Al substituting for Hf at the 180° domain wall on (110) in ferroelectric orthorhombic (Pca2_1) HfO2, with the tetragonal pattern reversed and the polar layers in register, charge -1, defect at (0, 0, 0) of the non-polar parent's cell, one defect per 73 Å² of wall, wall moving with oxygen crossing the cation plane by LDA on r2SCAN+rVV10 geometries (remark: not checked against measurements; depends on the cell's width) => activation energy for motion of an equal area of pristine domain wall 0.271 eV
an O vacancy near the interface of amorphous Hf0.5Zr0.5O2 on amorphous SiO2, 0.3 Å into the amorphous Hf0.5Zr0.5O2 from interface 1, at a site bonded to 1 Si + 1 Zr by HSE06 (remark: one site in one model; this method missed its lab check) => isotropic hyperfine coupling constant A_iso of the 29Si nucleus with the most spin density, charge state +1 -705.0 MHz
a-Si3N4 (F: 4.3 nm⁻², NH: 4.3 nm⁻²), reaction Ru(tmm)(CO)3 → RuC7H6O3* (in which the surface's Si-N bond parts; Ru(tmm)(CO)3 = tricarbonyl(trimethylenemethane)ruthenium), surface cell area 1.16 nm², p = 10 Pa by transition-state theory on optB88-vdW//r2SCAN+rVV10 (remark: r2SCAN+rVV10 missed its lab check on sticking probabilities; its edge-sharing tetrahedra may be unusually reactive; one patch of a glass that a learned potential made; the product can fall back, so it assumes a further step that takes 1 s; the slab has a lower form; with estimated vibrations) => lg(r_net / s⁻¹) per site, competing pathways excluded, T = 150 °C -15.6, lg(r_net / s⁻¹) per site, competing pathways excluded, T = 250 °C -13.0, lg(r_net / s⁻¹) per site, competing pathways excluded, T = 350 °C -12.9, lg(r_net / s⁻¹) per site, competing pathways excluded, T = 450 °C -13.0
isolated Al2O3(100) slab of 6 cation layers built from the θ phase (C2/m), Miller indices referred to a 11.8 × 2.9 × 5.6 Å cell, 2×1 surface cell, 2 NH3 adsorbed per 33 Å² cell on each surface by r2SCAN+rVV10 (remark: the same calculation in HSE06 missed its lab check; some molecules are loosely bound and turn easily; sensitive to the arrangement of H; the k-mesh can miss a band edge) => ionisation energy I from bulk E_v (mean of top and bottom faces) 4.96 eV